Simulation summary

## hexagonal InN
r2SCAN results
mean Bader charge (In): 1.55 e
mean Bader charge (N): -1.55 e

## CrNi<sub>12</sub>In<sub>3</sub> (space group P4/mmm)
r2SCAN results
mean Bader charge (Cr): 0.86 e
mean Bader charge (Ni): -0.21 e
mean Bader charge (In): 0.54 e

## Ca<sub>3</sub>LaSb<sub>3</sub> (space group P2<sub>1</sub>3)
r²SCAN+rVV10 results
mean Bader charge (Ca): 1.39 e
mean Bader charge (La): 1.51 e
mean Bader charge (Sb): -1.90 e

## Pt<sub>2</sub>TeSe<sub>3</sub> (space group C2/m)
r²SCAN+rVV10 results
mean Bader charge (Pt): 0.02 e
mean Bader charge (Te): 0.34 e
mean Bader charge (Se): -0.13 e

## TlCrAsO<sub>6</sub> (space group C2)
r2SCAN results
mean Bader charge (Tl): 1.77 e
mean Bader charge (Cr): 2.07 e
mean Bader charge (As): 2.88 e
mean Bader charge (O): -1.12 e

## La<sub>2</sub>PdCu (space group Amm2)
r2SCAN results
mean Bader charge (La): 1.28 e
mean Bader charge (Pd): -1.47 e
mean Bader charge (Cu): -1.08 e

## SrCuInTe<sub>3</sub> (space group P2<sub>1</sub>/m)
r²SCAN+rVV10 results
mean Bader charge (Sr): 1.47 e
mean Bader charge (Cu): 0.14 e
mean Bader charge (In): 0.97 e
mean Bader charge (Te): -0.86 e

## CrPd<sub>12</sub>Cu<sub>6</sub> (space group R-3)
r2SCAN results
mean Bader charge (Cr): 1.03 e
mean Bader charge (Pd): -0.21 e
mean Bader charge (Cu): 0.25 e

## TiPd<sub>2</sub>Cu (space group Pmmn)
r2SCAN results
mean Bader charge (Ti): 1.55 e
mean Bader charge (Pd): -0.72 e
mean Bader charge (Cu): -0.11 e

## HgSe (space group Pmmn)
r²SCAN+rVV10 results
mean Bader charge (Hg): 0.39 e
mean Bader charge (Se): -0.39 e

## PaRuAsH (space group P4/nmm)
r2SCAN results
mean Bader charge (Pa): 1.74 e
mean Bader charge (Ru): -0.43 e
mean Bader charge (As): -0.69 e
mean Bader charge (H): -0.62 e

## HgIn<sub>2</sub>IBr (space group C2/m)
r²SCAN+rVV10 results
mean Bader charge (Hg): -0.10 e
mean Bader charge (In): 0.64 e
mean Bader charge (I): -0.52 e
mean Bader charge (Br): -0.66 e